{"compound": "3C-SiC(001)-2×1:H", "system": "neutral As atom on Si's site, 1.52 nm² cell", "method": "rev-vdW-DF2//r²SCAN+rVV10", "remark": "r2SCAN+rVV10 missed its lab check; a carrier lies partly on the slab's underside", "segregation energy from layer 9 to the surface layer, negative if favorable [eV]": -0.63, "segregation energy from layer 9 to layer 3 (between dimer rows), negative if favorable [eV]": 0.13, "segregation energy from the ninth to the third atomic layer (under a dimer row), negative if favourable [eV]": 0.24, "segregation energy, layer 9 → top layer, referenced to ½ H₂ for the H released from that site, negative if favourable [eV]": -2.43}
{"compound": "diamond(001)-(2×1):H", "system": "neutral Al atom on C's site, 1.01 nm² cell", "method": "RPBE//r²SCAN+rVV10", "remark": "r2SCAN+rVV10 missed its lab check; includes a rearrangement of the surface", "segregation energy from layer 9 to the surface layer, negative if favorable [eV]": -5.26, "segregation energy from the ninth to the third atomic layer (under a dimer row), negative if favourable [eV]": -0.67}
{"compound": "clean Si(001)-2×1, calculated in a cell of four dimers", "system": "neutral Bi atom on Si's site, 1.18 nm² cell", "method": "rev-vdW-DF2//r²SCAN+rVV10", "remark": "r2SCAN+rVV10 missed its lab check", "segregation energy from layer 9 to the surface layer, negative if favorable [eV]": -2.21, "segregation energy from the ninth to the second atomic layer, negative if favourable [eV]": -0.80, "segregation energy from layer 9 to layer 3 (between dimer rows), negative if favorable [eV]": -0.59, "fourth-layer segregation energy between the dimer rows, referenced to the ninth layer, negative if favourable [eV]": -0.51, "energy of the atom in the sixth layer relative to the ninth layer [eV]": -0.22}